| Formula | Space group | Case | Theory | Remark | Result | experiment |
|---|---|---|---|---|---|---|
| ordered Hg0.2Mg0.8S0.2Te0.8 | R3m | - | HSE06 hybrid DFT | - | calculated smallest direct gap 1.405 eV; hole eff. mass (directional harmonic avg.) 0.286 m₀ | - |
| WRuIr2 | I4/mmm | - | WC | - | density of states within about 0.2 eV of the Fermi energy 0.694 states/eV per atom; average band velocity magnitude at E_F 4.588 10⁵ m/s | - |
| 2H-SiC | P6_3mc | uniaxially strained by +1% along [11-20] | PET-MAD-S 1.6 (machine-learned potential) | - | directionally averaged lattice thermal conductivity κ_L at 300 K 426.4 W/mK; κ_ph(300 K) perpendicular to the c axis 447.6 W/mK; c-axis lattice thermal conductivity at 300 K 383.9 W/mK; Tr(κ_L)/3 at 300 K with zero isotopic mass variance 467.1 W/mK | unstrained SiC (6H, P63mc): thermal conductivity = 4.9 W/(cm K) (298 K), thermal conductivity = 490 W/(m K) (single crystal, in the basal plane, 300 K, high purity), thermal conductivity = 273 W/(m K) (single crystal, along c, 300 K, semi-insulating) |
| MnGa2Se4 | I-42m | - | GGA-PBEsol | - | net spin moment 0.00 μ_B/atom | - |
| Ba2NiSeO6 | Fm-3m | - | GAM | not the ground state | volume per atom 13.4 Å3/atom | - |
| CaZnAgSi2 | I-4m2 | - | PET-OMAD-S (machine-learned potential) | - | isotropic shear modulus μ (Hill approximation) 46.16 GPa; Young's modulus (Voigt–Reuss–Hill average) 116.3 GPa; c11 144.7 GPa; c12 31.80 GPa; c13 52.66 GPa; c33 170.9 GPa | - |
| ordered Cd0.25Zn0.75S0.75Te0.25 | P3m1 | uniaxially strained by -1.5% along [1-100] | GGA-PBEsol | without LO-TO splitting | highest Γ-point phonon frequency 331 cm⁻¹ | - |
| ordered In1.5Al0.5Se3 | R3 | under biaxial strain of -0.75% in the (0001) plane | HSE06 hybrid DFT | - | calculated smallest direct gap 0.694 eV | - |
| MgGeN2 | R3m | - | mBJ | doubtful | hole eff. mass (directional harmonic avg.) 0.909 m₀ | - |
| V5Ir | Cmmm | - | r2SCAN meta-GGA | - | density of states within about 0.2 eV of the Fermi energy 0.732 states/eV per atom | - |
| TiRhBi | F-43m | - | DFT-LDA | - | B_0 150 GPa | - |
| Cu2O | Pn-3m | +1.5% uniaxial strain along [110] | PET-OMat-S (machine-learned potential) | - | energy relative to the unstrained structure -0.451 meV/atom; uniaxial normal stress (compression negative) -0.204 GPa | - |
| AgGaSiSe4 | I-4 | - | WC | - | formation energy -0.43 eV atom⁻¹ | - |
| Sr4ZnIn | P4/mmm | - | r2SCAN+SOC | - | formation energy -0.26 eV atom⁻¹ | - |
| Na2LiN9 | C2/m | - | GGA-PBEsol | - | calculated band gap E_g 3.90 eV | - |
| NbPdGe | P-62m | - | GGA-PBEsol | - | density of states within about 0.2 eV of the Fermi energy 0.836 states/eV per atom; isotropic shear modulus μ (Hill approximation) 86.67 GPa; Young's modulus (Voigt–Reuss–Hill average) 226.9 GPa; c11 307.1 GPa; c12 137.1 GPa; c13 158.8 GPa | - |